First-principles data

Within MACE-MPA-0 (machine-learned potential), hcp Mg [P63/mmc] (-3.6% biaxial strain in the (11-20) plane, other dimensions held) (remark: without LO-TO splitting) is found to have a highest zone-center phonon frequency of 264 cm⁻¹. Experiment gives unstrained Mg (hcp, P63/mmc) a highest zone-centre phonon of 7.23 THz (290 K, Γ3+ mode, from force-constant fit to measured phonon data).

Ir3PdGeSi3 [Pm] was studied in PBEsol, where its density of states within about 0.2 eV of the Fermi level equals 0.229 states/eV per atom.

Ag2Cu3 [R-3m] was studied in LDA (remark: doubtful: it includes the strain energy of another functional's geometry), where its formation energy equals 0.1 eV per atom.

Mg2ZnHgSTe3 [Pmm2] (+0.5% biaxial strain in the (001) plane) was studied in LDA, where its hole mass (harmonic mean over directions) equals 0.552 m_e.